When tetragonal NiZn$_4$Zr$_5$ in P4/mmm is calculated with TASK (remark: doubtful: the average over energy may be far from the value at the Fermi level itself, and can even change the other way), the electronic DOS in a window of about ±0.2 eV centered on the Fermi energy is 0.675 states/eV per atom.
When cubic Rh$_7$Ti in Fm$\bar{3}$m (biaxially strained by +2% in the (110) plane) is calculated with WC (remark: doubtful: the k-mesh, or the interpolation on it, may be too coarse), the electronic DOS in a window of about ±0.2 eV centered on the Fermi energy is 0.955 states/eV per atom.
When orthorhombic FeMn$_2$Sn$_3$ in Cmmm is calculated with DFT-PBEsol, the electronic DOS in a window of about ±0.2 eV centered on the Fermi energy is 0.492 states/eV per atom, the near-E$_F$ spin polarization is -39.23 %, the largest local magnetic moment (spin contribution) is 2.218 Bohr magnetons, the MAE per atom (> 0 for easy axis) is 0.016 meV per atom, the magnetocrystalline anisotropy energy density (positive for an easy axis) is 0.150 MJ/m³ and the orbital part of the moment on the most strongly magnetic element is 0.038 Bohr magnetons.
We ran DFT-PBEsol on tetragonal AlMoW$_6$ in P4/mmm and found that its electronic DOS in a window of about ±0.2 eV centered on the Fermi energy is 0.592 states/eV per atom.
We ran DFT (LDA) on YRh2P2 in P4/nmm and found that its electronic DOS in a window of about ±0.2 eV centered on the Fermi energy is 0.506 states/eV per atom.
We ran PBEsol+SOC on Cr2SnC in R3m and found that its electronic DOS in a window of about ±0.2 eV centered on the Fermi energy is 1.101 states/eV per atom, its largest local magnetic moment (spin contribution) is 1.460 Bohr magnetons and its largest single-atom μ$_{orb}$ (magnitude) is 0.006 Bohr magnetons.
When V6MnRu in P4/mmm is calculated with MS-PBEl, the electronic DOS in a window of about ±0.2 eV centered on the Fermi energy is 0.814 states/eV per atom.
We ran DFT-r2SCAN on tetragonal Al$_6$CrHf in P4/mmm and found that its electronic DOS in a window of about ±0.2 eV centered on the Fermi energy is 0.312 states/eV per atom, its near-E$_F$ spin polarization is -23.78 % and its largest local magnetic moment (spin contribution) is 2.871 Bohr magnetons.